According to DFT (PBEsol), ZrNb5N6 [P-6m2] (remark: doubtful) has an average nearest-neighbor distance at the 6-coordinate Zr site of 2.250 Å.

At the DFT (r2SCAN) level, TaHfN [P4/nmm] (remark: doubtful: it includes the strain energy of another functional's geometry) shows an enthalpy of formation of -0.83 eV/atom.

At the DFT (r2SCAN) level, HgZnTe2 [R-3m] shows an enthalpy of formation of -0.13 eV/atom.

According to EAM (force field), Ti2TaMoCo8 [P3m1] has a single-crystal elastic constant C44 of 46.95 GPa.

According to PET-OMat-S (machine-learned potential), InGa2N3 [P3m1] has a mean atomic volume of 13.2 A^3/atom.

According to DFT (PBEsol), BaRu2SnO6 [P4/mmm] (at 8 GPa) (remark: doubtful: the k-mesh, or the interpolation on it, may be too coarse) has a DOS within ~0.2 eV of E_F of 0.716 states/eV per atom.

According to DFT (PBEsol), Sn5Ge11 [Pmm2] (+1.5% biaxial strain in the (010) plane) has a lattice parameter a of 4.271 Å, a b lattice parameter of 16.70 Å, a length of lattice vector c of 6.043 Å, a density of 5.365 g cm⁻³, a mean nearest-neighbor separation of 2.531 Å and a min. Sn–1NN distance of 2.646 Å.

According to HSE06@PBE, ferroelectric orthorhombic HfO2 has a calculated band gap E_g of 6.30 eV. As measured, HfO2 (monoclinic, P21/c) has a band gap of 6.0 eV (approximate).